Simulation summary

CaReF6 (R-3) / SevenNet-0+D3(BJ) (machine-learned potential) / volume 16.5 Å³ per atom
PbCaS₂ (R3̄m, no. 166) / r2SCAN+rVV10+SOC / volume 24.7 Å³ per atom
RhPdZnAl (P4mm, no. 99) / BEEF-vdW / volume 14.2 Å³ per atom
MgSn₂O₅ (Cmcm, no. 63) / GGA-PBEsol / volume 13.1 Å³ per atom
Pt6SnSb (Fm-3m) / TPSS / volume 16.5 Å³ per atom
HfRhPtZn (I4̄m2, no. 119) / SOGGA11 / volume 16.0 Å³ per atom
Cs₂HfSe₃ (Cmcm, no. 63) / r²SCAN / volume 37.6 Å³ per atom
CdPb₂Se₃ (P3̄m1, no. 164) / HSE / volume 27.1 Å³ per atom
CdIn₂SiAs₄ (I4̄2m, no. 121) / HSE / volume 26.2 Å³ per atom
Zn₃STe₂ (P3̄m1, no. 164) / vdW-DF-cx / volume 20.7 Å³ per atom
In₂PSb (P3m1, no. 156) / HISS / volume 29.5 Å³ per atom
CdHg₂ZnS₄ (P3m1, no. 156) / PET-OMAD-S (machine-learned potential) / volume 23.6 Å³ per atom